* reaction RuCp2* → Ru(cyclo[CCHCHCHCH])(Cp)* + H* on Ru(0001) precovered with 1.9 (Cp) per nm², 1.59 nm² cell: harmonic transition-state theory on RPBE//rev-vdW-DF2 (remark: any barrier to entering the layer is left out; may be too fast, as any rise to the separated fragments isn't counted) log10 of the reaction probability per collision from the gas (300 °C, if the layer doesn't block it) -13.6
* MoO2Cl2(ads) → MoOCl2(ads) + O(ads) on Mo(321) at a H precoverage of 10.8 nm⁻², 1.11 nm² cell: harmonic transition-state theory on RPBE//rev-vdW-DF2 (remark: the layer rearranges into a higher form than its reference, and a lower one may exist; may be too fast, as any rise to the separated fragments isn't counted) log10 of the reaction probability per collision from the gas (300 °C, if the layer doesn't block it) 0.0
* H2O(ads) → OH(ads) + H(ads) on Ir(111) at an O precoverage of 5.8 nm⁻², 1.03 nm² cell: harmonic transition-state theory on r2SCAN+rVV10//rev-vdW-DF2 (remark: the same calculation in rev-vdW-DF2 missed its lab check on clean surfaces' barriers; any barrier to entering the layer is left out) log10 of the reaction probability per collision from the gas (300 °C, if the layer doesn't block it) -4.0
* SiH3Cl* → SiH2Cl* + H* on O-precovered, Si-terminated tetragonal MoSi2(112) (12.1 O/nm²), 1.24 nm² cell: harmonic transition-state theory on rev-vdW-DF2 (remark: this method missed its lab check on clean surfaces' barriers; the layer has a lower arrangement that the search missed; the surface itself rearranges; may include a further rebuilding of the surface) log10 of the reaction probability per collision from the gas (300 °C, if the layer doesn't block it) -10.6
* reaction Rh(cod)(Cp)* → Rh(cyclo[CH2CH2CHCHCH2CHCHCH])(Cp)* + H* on Rh(111) precovered with 5.1 O per nm², 1.57 nm² cell, cod: 1,5-cyclooctadiene: harmonic transition-state theory on optB88-vdW//rev-vdW-DF2 (remark: the same calculation in rev-vdW-DF2 missed its lab check on clean surfaces' barriers; any barrier to entering the layer is left out; may be too fast, as any rise to the separated fragments isn't counted) log10 of the reaction probability per collision from the gas (300 °C, if the layer doesn't block it) 0.0